Calculations on the B–H complex (B(Ga)–H(i)) in hexagonal GaN (charge +1, Cs symmetry, local vibrational mode: the 3rd highest of 13) with HSE06 at r2SCAN's lattice yield a harmonic wavenumber of 955 cm-1.
With r2SCAN+rVV10, we obtain for the reaction P-O + H2 → P-H + H-O of one molecule with one P-O bond in PSG with a 1:8 P:Si atomic ratio (modeled as Si32P4O74) (at one 1.58 Å bond picked for a low product, with the attacked P bonded to 4 O, and the leaving O to 1 P and 1 Si at an angle of 147° to the bond, at the transition state) (remark: the glass is a bond-switching model; the highest of 2 saddles; the H passes by way of another atom; a higher saddle may lie on the way) a Bader atomic charge Q of the attacked phosphorus centre of 3.66 e, a Bader charge of the leaving oxygen of -1.60 e, a Bader charge on the attacking H atom of the molecule of -0.41 e and a net atomic charge of the transferred H from Bader analysis of 0.44 e.